First-principles data

At the PBE level, Ir₄Mn₃Al (space group No. 229) shows a density of states within about 0.4 eV of the Fermi level of 0.604 states/eV per atom, a spin polarisation near the Fermi level of 68.57 % and a largest spin moment on one atom of 3.344 μB.
At the PBEsol level, a neutral N interstitial in La2Pt3AuSi4 (space group C2) (30-atom cell) shows a density of states within about 0.4 eV of the Fermi level of 0.392 states/eV per atom.
At the PW91 level, N-site P (site 2 of 3) in ordered Hf₀.₂₅Ti₀.₇₅N (space group No. 47) (12.5% P doping) shows a density of states within about 0.4 eV of the Fermi level of 0.414 states/eV per atom.
At the PBE level, Pt₃NiSi₄ (space group No. 6) shows a density of states within about 0.4 eV of the Fermi level of 0.266 states/eV per atom.
According to PBEsol, a neutral C-site vacancy (site 6 of 6) in TaSiC₂ (space group No. 156) (periodic cell with 36 atoms) has a density of states within about 0.4 eV of the Fermi level of 0.307 states/eV per atom.
At the LAK level, Fe8CN (space group Fm-3m) shows a density of states within about 0.4 eV of the Fermi level of 0.632 states/eV per atom, a spin polarisation near the Fermi level of -68.02 % and a largest spin moment on one atom of 3.112 μB.
At the PBE+D3(BJ) level, Bi substituting for Nb (next to 6 S) in NbSSe (space group P-6m2) (1 in 8) shows a density of states within about 0.4 eV of the Fermi level of 0.564 states/eV per atom.
According to r²SCAN+rVV10, Hf-site Sc in C15 HfV₂ (space group No. 227) (site fraction 1/8) (remark: doubtful) has a density of states within about 0.4 eV of the Fermi level of 1.792 states/eV per atom.
At the PBE level, a neutral Te vacancy in PtTe (space group R-3m) (28-atom cell) shows a density of states within about 0.4 eV of the Fermi level of 0.487 states/eV per atom.
At the PBE level, MgCu₂ZrC₂ (space group No. 123) shows a density of states within about 0.4 eV of the Fermi level of 0.484 states/eV per atom.
At the PBEsol level, PdTeSe (space group No. 156) shows a density of states within about 0.4 eV of the Fermi level of 0.424 states/eV per atom.
At the SCAN level, Mo-site Sb in NbMoCN (space group No. 156) (25% Sb doping) shows a density of states within about 0.4 eV of the Fermi level of 0.415 states/eV per atom.
At the r2SCAN level, the (010) surface plane of orthorhombic CrAs (3.6 Å thick film) shows a density of states within about 0.4 eV of the Fermi level of 0.308 states/eV per atom, a spin polarisation near the Fermi level of 88.46 % and a largest spin moment on one atom of 3.302 μB.
According to PBEsol, Ba₂TiNbO₆ (space group No. 123) has a density of states within about 0.4 eV of the Fermi level of 0.200 states/eV per atom.
According to PBEsol, HfB₂ (space group No. 65) has a density of states within about 0.4 eV of the Fermi level of 0.091 states/eV per atom, a Drude plasma energy (mean over directions) of 4.709 eV and a resistivity times mean free path, ρλ (mean over directions) of 21.81 10⁻¹⁶ Ω m².
At the PBEsol level, TaB (space group No. 63) shows a density of states within about 0.4 eV of the Fermi level of 0.205 states/eV per atom.
According to PBE, S-site Cl (site 1 of 2) in 3R-NbS₂ (7.14% Cl doping) (remark: doubtful) has a density of states within about 0.4 eV of the Fermi level of 0.627 states/eV per atom.
According to PBEsol, Ni-site Zn in CuAl2-type Ta₂Ni (site fraction 1/8) has a density of states within about 0.4 eV of the Fermi level of 0.907 states/eV per atom.
At the PBE level, a neutral Pt-site vacancy in SrPtAs (space group No. 194) (periodic cell with 24 atoms) (remark: doubtful) shows a density of states within about 0.4 eV of the Fermi level of 0.544 states/eV per atom.
At the rev-vdW-DF2 level, Pt5S3Se7 (space group P3m1) shows a density of states within about 0.4 eV of the Fermi level of 0.272 states/eV per atom.
At the rev-vdW-DF2 level, NbWSe4 (space group P-6m2) shows a density of states within about 0.4 eV of the Fermi level of 0.395 states/eV per atom.
According to PBEsol, Ni-site Pt (next to 8 Ni and 4 Si) in Ni₆GaSi (space group No. 123) (8.33% Pt doping) (remark: doubtful) has a density of states within about 0.4 eV of the Fermi level of 0.722 states/eV per atom and a spin polarisation near the Fermi level of -14.65 %.
At the optB88-vdW level, Al₄HfZrC₅ (space group No. 160) shows a density of states within about 0.4 eV of the Fermi level of 0.156 states/eV per atom.
According to PBE, a neutral Al-on-Sb antisite defect (site 3 of 3) in Ga₄AlAs₂Sb₃ (space group No. 160) (periodic cell with 30 atoms) has a density of states within about 0.4 eV of the Fermi level of 0.186 states/eV per atom.